Computed values

r²SCAN+rVV10 run on polar Pca2₁ Hf0.5Zr0.5O2 containing Ca on 3.12% of cation sites together with compensating O-site vacancies on 1.56% of O sites, coherent with the (001) plane of the polar phase at +1% biaxial strain, in its own most stable orientation, one SQS supercell (Zr16Hf15CaO63) finished: average Bader charge of Ca = 1.58 e, average Bader charge of Hf = 2.73 e, average Bader charge of Zr = 2.69 e, average Bader charge of O = -1.36 e